Calculated properties

alpha-Al2O3 in R-3c, interstitial As, charge +3, no free-carrier scattering, 1e20 defects/cm³, 300 K, relaxation-time approximation by r2SCAN + T-matrix and Boltzmann transport (remark: this method missed its lab check on dopants that give free carriers; the defect's scattering is probably a little low) -> frequency below which phonons carry 50% of the heat 3.5 THz, phonon MFP Λ at κ_cum/κL = 50% 72 nm
zinc blende aluminum phosphide, tin incorporated on the phosphorus sublattice (Sn_P), charge -1, no free-carrier scattering, 1e20 defects/cm³, 300 K, relaxation-time approximation by HSE06 (partly with r2SCAN force constants) + T-matrix and Boltzmann transport (remark: the same calculation in r2SCAN missed its lab check on dopants that give free carriers; the defect's scattering is probably a little low) -> frequency below which phonons carry 50% of the heat 3.6 THz, phonon MFP Λ at κ_cum/κL = 50% 93 nm